First-principles data

[LDA] B1 C1 Cs1 (P6_3/mmc, no. 194): density of states within about 0.2 eV of the Fermi level = 0.101 states/eV per atom
[LDA] N4 Nb1 Ti3 (Pmmm, no. 47): density of states within about 0.2 eV of the Fermi level = 0.407 states/eV per atom